Calculated properties

Formula  Space group  Case  Method  Result
Mg5In2  C2/m  point defect Ga_In (site 2 of 2), 12.5% Ga  GGA-PBE  a-axis lattice constant 16.03 Å; cell length b 6.190 Å; unit-cell edge length c 7.361 Å; average bond length at the dopant site (10 nearest neighbors) 2.970 Å; ΔV_atom/V_atom -1.447 %
Pt3SSe5  -  P substituting for S in a sheet, 1 in 4  GGA-PBEsol  a-axis lattice constant 6.376 Å; vertical distance between the top and bottom atoms 2.665 Å; average bond length at the dopant site (3 nearest neighbors) 2.327 Å; ΔA_atom/A_atom 0.549 %